Formula & Case & Theory & Remark & Result \\
\hline
gaseous ZrEtCl2 & name: dichloro(ethyl)zirconium & B2GP-PLYP-D3(BJ)//ωB97X-D3(BJ) & not checked against measurements; a ground state's spin is unsure & adiabatic electron affinity including structural rearrangement of the anion 0.99 eV; VDE of the anion after isomerisation 1.11 eV \\
gaseous CuCl(NCMe) & name: (acetonitrile)chlorocopper & B2GP-PLYP-D3(BJ)//ωB97X-D3(BJ) & not checked against measurements & electron affinity (adiabatic) 0.35 eV; first VDE of the corresponding monoanion 1.37 eV \\